DFT results

Formula & Case & Functional & r(Nb-Cl) at the TS, bond formed [angstrom] & Nb–Cl separation at the saddle point (shortest of 4 bonds broken in the reaction) [angstrom] & Length of the longest of 4 scissile Nb-Cl bonds in the transition-state geometry [angstrom] & ν_imag of the transition state (lower bound) [cm-1] \\
\hline
Nb(110) with 0.8 Cl per nm² on its terrace & etch step *NbOCl2 + *Cl → NbOCl3(g) (the Nb is an adatom, and takes Cl from the terrace), 1.23 nm² cell & r²SCAN+rVV10 & 3.11 & 2.56 & 4.03 & 112 \\